DFT results

Fe2 O1 Se2 Sr1 [Pmmn, no. 59] by DFT-r2SCAN -> E_f -1.38 eV atom⁻¹
C2 Ce1 Cl2 Y1 [Cm, no. 8] by r2SCAN+rVV10 -> E_f -1.50 eV atom⁻¹
wurtzite CdSe by r2SCAN+rVV10 -> E_f -0.73 eV atom⁻¹; vs lab value: formation enthalpy -142.3 kJ/mol (α, 298.15 K, third law evaluation, transpiration vapour pressure)
GdTe [Fm-3m] by r2SCAN+rVV10 -> E_f -1.58 eV atom⁻¹